DFT results

Calculations on ZrTaWN3 in No. 156 (external pressure of 10 GPa) with PET-OMAD-S (machine-learned potential) yield a volume of 10.4 Å³/atom.
With vdW-DF2, we obtain for Ga2HgSn in No. 8 a density of states at the Fermi level of 0.426 states/eV per atom.
With LDA, we obtain for La2Pt3Pd3 in P-4m2 (-2% biaxial strain in the (100) plane) an energy relative to the unstrained cell of 8.866 meV/atom and a mean in-plane stress, positive in tension of -4.258 GPa.
Calculations on Na4SrCS in No. 187 with LAK yield a density of states within about 0.2 eV of the Fermi level of 0.129 states/eV per atom.
With PBE0@PBE, we obtain for Ge3Si3N8 in No. 174 (uniaxial strain ∥ [0001]: +3%) a theoretical smallest direct gap of 5.323 eV.
Calculations on GeCSi2O8 in No. 143 with HSE06@PBE yield a theoretical band gap of 6.04 eV.
Calculations on TiSiC2 in No. 186 (-1% isotropic strain within the (0001) plane) with PET-MAD-S 1.6 (machine-learned potential) yield a volume of 11.6 Å³/atom.
Calculations on HfSi2C2Sn in No. 156 with PBEsol yield a density of states within about 0.4 eV of the Fermi level of 0.324 states/eV per atom.
Calculations on PtNi3Ge4 in Pmc21 with LDA yield a volume of 13.6 Å³/atom.
With PBEsol, we obtain for HfSi2O6 in No. 21 a density of 3.587 g/cm³, a mean distance to the nearest neighbour of 1.657 Å, a lattice constant a of 5.188 Å, a lattice constant b of 9.853 Å, a lattice constant c of 5.990 Å and a mean distance from the Hf site to its 4 nearest neighbours of 1.935 Å.
Calculations on WMoS2Te2 in P3m1 (-0.75% biaxial strain in the (0001) plane) with PBE0@PBE yield a theoretical band gap of 1.16 eV.
With PET-OMAD-S (machine-learned potential), we obtain for Sn3Ge7 in R3m a bulk modulus of 53 GPa.
Experimentally, NbO2 (P42/mnm) has a = 4.84, c = 2.99 Å (rutile type, powder) and a density of 5.9 g/cm³ (rutile type). Calculations on rutile NbO2 with PBE yield a lattice constant a of 4.952 Å, a lattice constant c of 2.911 Å, a density of 5.811 g/cm³ and a mean distance to the nearest neighbour of 2.025 Å.
Calculations on BeZnSeTe in No. 156 (-3% isotropic strain within the (0001) plane) with GLLB-SC yield a theoretical band gap of 1.64 eV.
Calculations on NbMo5 in No. 65 with PET-MAD-S 1.6 (machine-learned potential) yield a volume of 16.1 Å³/atom.
With AM05, we obtain for TiNiCuCd in No. 99 a density of states within about 0.2 eV of the Fermi level of 0.487 states/eV per atom and a mean Fermi velocity of 4.082 10⁵ m/s.